formula, case, theory, remark, segregation energy from a substitutional site in bulk Rh (negative if bound) [eV]
Al-doped Σ3 (111)[1-10] symmetric tilt grain boundary of fcc Rh, "Rh substitutional site, 2.2 Å off the boundary plane, 1 solute/0.75 nm²", DFT-r2SCAN, this method missed its lab check, -0.09